First-principles data

O interstitial near the amorphous SiO2/amorphous InGaZnO4 interface, in the amorphous InGaZnO4 layer, 5.7 Å away from interface 1, +2 state bound to 1 In + 1 O + 1 Zn, -2 state to 2 Ga + 1 In + 1 Zn by TASK (remark: one site in one model; a metastable level in HSE06; the glass itself may hold the carrier; the defect moves or rebonds away from this site; its depth differs with its charge; the same calculation in HSE06 missed its lab check) => transition level above valence band of amorphous InGaZnO4 (+1/0) 0.24 eV